Calculated properties

monoclinic Na2LaSbTeS3 [Pm]; r2SCAN meta-GGA; Voigt–Reuss–Hill shear modulus 17.42 GPa; VRH-averaged elastic modulus E 45.12 GPa; Hill-averaged Poisson ratio 0.295; vL (polycrystal) 3.796 km/s; polycrystalline transverse sound velocity 2.046 km/s; Debye characteristic temperature from elastic data 228.2 K
orthorhombic In2Al3Sb5(010) surface [Imm2], 11.1 Å slab; HSE06 hybrid DFT; ionisation energy 5.08 eV
Al4Zr2TiO12 [R-3]; MS1 (remark: doubtful: it includes the strain energy of another functional's geometry); formation energy from the elements -3.20 eV per atom
CaZn2AlSi, (100) film, about 12 Å thick ({100} on the underlying tetragonal axes), with Ba for the outermost Ca; r2SCAN meta-GGA; work function 3.18 eV
Ca3PdGe3 [Cmcm], neutral Ge interstitial, 28-atom cell, from the pure elements; r2SCAN meta-GGA (remark: doubtful: a label or description may not fit the structure that was computed); formation energy 1.24 eV
tetragonal Al2AsBi [I-42d], neutral arsenic self-interstitial (As_i), vs. pure elements, 32 atoms/cell; HSE06 hybrid DFT (remark: doubtful: it includes the strain energy of another functional's geometry); formation energy 2.63 eV
monoclinic HfPt2S3Se3 [Cm], two-dimensional crystal, N = 3 layers; optB86b-vdW (remark: doubtful); electron affinity χ 5.30 eV
tetragonal BaAu2InBi [I-4m2]; PET-OMat-S (machine-learned potential); lowest q = 0 optical phonon frequency ν_opt (minus sign if imaginary) 31.43 cm^-1